Simulation summary

r2SCAN predicts that fluorine on the oxygen site in tetragonal rutile SnO2 (charge state +1) has a distance of the fluorine atom from its nominal lattice position of 0.02 Å.
r2SCAN gives F on N's site in BN in F-43m (charge +2) a distance of the fluorine atom from its nominal lattice position of 0.00 Å.
r2SCAN gives fluorine on the arsenic site in cubic BAs (defect charge -1, 1 unpaired spin, with off-site relaxation of F) a distance of the fluorine atom from its nominal lattice position of 0.75 Å.